Simulation summary

Task: estimate the rev-vdW-DF2 result for SiH3 adsorbed on Si-terminated PtSi(011) (axes b < a < c) precovered with 5.7 F per nm² (1.58 nm² cell) (remark: the surface itself rearranges; an adsorbed state may be short-lived; the layer has a lower arrangement that the search missed).
Answer: shortest Si–Pt bond length between adsorbate and surface 2.48 Å and internal Si-H bond length of the adsorbate 1.49 Å